Computed values

crystal  symmetry  system  functional  result
MoTiN$_2$  P$\bar{3}$m1  neutral titanium vacancy (V$_{\mathrm{Ti}}$), pure-element reservoirs, 36-atom supercell  PET-OMAD-S (machine-learned potential)  energy of formation 3.44 eV
LaSc3N4  Cmmm  neutral N vacancy (next to 2 La and 4 Sc), 32-atom cell  GGA-PBE  computed max. energy gap near E$_F$ 0.297 eV; computed electronic gap between occupied and empty levels 0.000 eV